Formula	Symmetry	Case	Functional	Result
α-alumina	R$\bar{3}$c, no. 167	complex of a Ga dopant on an Al site and a Ti dopant on an Al site (Ga$_{Al}$–Ti$_{Al}$)	HSE06	(+1/0) defect level above the top of the valence band 4.08 eV; (+1/0) defect level below the bottom of the conduction band 4.03 eV; (0/-1) defect level above the top of the valence band 6.25 eV; (0/-1) defect level below the bottom of the conduction band 1.85 eV; (-1/-3) defect level above the top of the valence band 7.80 eV; (-1/-3) defect level below the bottom of the conduction band 0.31 eV
AgInTeSe (110)	Cc, no. 9	top layer Ag, then Te, from the bulk band edges	r2SCAN+rVV10	electron affinity (EA) 4.73 eV